Simulation summary

We ran DFT-PBE on a sheet of WMoSe4 and found that its CBM depth below vacuum is 3.75 eV.

We ran RPBE on a sheet of BiSb3Te6 and found that its CBM depth below vacuum is 4.38 eV.

We ran HSE06@PBE on a sheet of GeBi2Te4 (uniaxial strain of -1.6% in the sheet plane, transverse to the shortest primitive vector) and found that its CBM depth below vacuum is 3.99 eV.

We ran r2SCAN+rVV10 on a sheet of SnGeSe2 (+4.5% biaxial strain in its plane) and found that its CBM depth below vacuum is 3.84 eV.

When a sheet of SnSiSSe3 is calculated with DFT-r2SCAN (remark: doubtful), the CBM depth below vacuum is 5.59 eV.

We ran DFT (LDA) on a sheet of GeSb2S4 (uniaxial strain of -1.2% in the sheet plane, transverse to the shortest primitive vector) (remark: doubtful) and found that its CBM depth below vacuum is 5.21 eV.

When a sheet of SnS2 is calculated with DFT-PBE, the CBM depth below vacuum is 5.47 eV.

When a sheet of GeSe2 (germanium(IV) selenide) (at the lattice parameters of HfSe2) is calculated with DFT-PBEsol, the CBM depth below vacuum is 5.91 eV.